First-principles data

With r²SCAN, we obtain for IrInS<sub>4</sub> (iridium indium sulfide) (P2/m) (in the IrAuS<sub>4</sub> lattice) a mean distance to the nearest neighbour of 2.326 Å and a mean distance from the In site to its 4 nearest neighbours of 2.501 Å.
Calculations on CoPt2Pd (P4/mmm) (spins 90° spiral) with PBEsol yield a mean distance to the nearest neighbour of 2.622 Å.
With PBEsol, we obtain for RuCoCuAl intermetallic (P4mm) (+6.75% [001]/[110] shear strain) a mean distance to the nearest neighbour of 2.395 Å, a shortest distance from Al to its first shell of neighbours of 2.384 Å and a longest distance from Al to its first shell of neighbours of 3.006 Å.
With HSE06+D3, we obtain for HfZrSn<sub>2</sub>S<sub>8</sub> (hafnium zirconium tin sulfide) (P2/m) (+6.75% [100]/[010] shear strain) a mean distance to the nearest neighbour of 2.503 Å, a shortest distance from S to its first shell of neighbours of 2.489 Å and a longest distance from S to its first shell of neighbours of 2.606 Å.
With r²SCAN, we obtain for Sc2SbTe (Pmmn) (on the lattice of Sc2SbSe) a mean distance to the nearest neighbour of 2.846 Å and a mean distance from the Te site to its 6 nearest neighbours of 2.887 Å.
With r²SCAN, we obtain for VGe<sub>2</sub> (vanadium digermanide) (P6<sub>2</sub>22) (+3.6% (11-20) biaxial strain, out-of-plane dimension fixed) a mean distance to the nearest neighbour of 2.657 Å, a shortest distance from V to its first shell of neighbours of 2.665 Å and a longest distance from V to its first shell of neighbours of 2.884 Å.
Calculations on Pb<sub>2</sub>SSe (P3m1) (in the Hg<sub>2</sub>SSe lattice) with r²SCAN yield a mean distance to the nearest neighbour of 2.747 Å and a mean distance from the Pb site to its 4 nearest neighbours of 2.892 Å.
With r²SCAN+D3(BJ), we obtain for TaPt3Se8 (C2/m) (+1.6% uniaxial strain along [001], other dimensions held) a mean distance to the nearest neighbour of 2.533 Å, a shortest distance from Ta to its first shell of neighbours of 2.583 Å and a longest distance from Ta to its first shell of neighbours of 2.610 Å.
With HSE06, we obtain for ZnSc<sub>2</sub>SnO<sub>6</sub> (zinc scandium tin oxide) (R3) (in the ZnIn<sub>2</sub>SnO<sub>6</sub> lattice) a mean distance to the nearest neighbour of 2.051 Å and a mean distance from the Sc site to its 6 nearest neighbours of 2.151 Å.
With PBEsol, we obtain for Rb<sub>3</sub>Cl<sub>2</sub>Br (P-3m1) (in the K<sub>3</sub>Cl<sub>2</sub>Br lattice) a mean distance to the nearest neighbour of 3.157 Å and a mean distance from the Rb site to its 6 nearest neighbours of 3.175 Å.
Calculations on RbCr5S8 (C2/m) (+1.5% biaxial strain in the (001) plane, other dimensions held) with r²SCAN yield a mean distance to the nearest neighbour of 2.460 Å, a shortest distance from S to its first shell of neighbours of 2.367 Å and a longest distance from S to its first shell of neighbours of 2.556 Å.
With r²SCAN, we obtain for RbYS<sub>2</sub> (rubidium yttrium sulfide) (R-3m) (+1.2% [11-20]/[0001] shear strain) a mean distance to the nearest neighbour of 2.900 Å, a shortest distance from Y to its first shell of neighbours of 2.767 Å and a longest distance from Y to its first shell of neighbours of 2.776 Å.